| Crystal | Case | Functional | Remark | Result |
|---|---|---|---|---|
| zinc-blende gallium phosphide | Tc dopant on a Ga site, charge -1, spin 1/2, about C3v symmetry, nucleus: Tc with 4 P at 2.29 to 2.33 Å, part of the defect and with the most spin | DFT-HSE06 | not checked against measurements | ⁹⁹Tc nuclear quadrupole coupling constant (NQCC), eQV_zz/h 43.6 MHz; quadrupolar asymmetry parameter η$_{Q}$ 0.00 |
| wurtzite-type ZnO with sodium substituted on 16.7% and boron on 16.7% of the cation sites | stress-free, one Zn$_{32}$Na$_{8}$B$_{8}$O$_{48}$ SQS, homogeneous ferroelectric reversal along the path through the layered-hexagonal nonpolar reference | r²SCAN+rVV10 | not checked against measurements | ferroelectric switching barrier 147.3 meV per formula unit; end-point energy difference of the switching path (final minus initial) at fixed dopant arrangement 8.9 meV per formula unit; P$_{s}$ along c (ΔP/2) 88.2 μC/cm2 |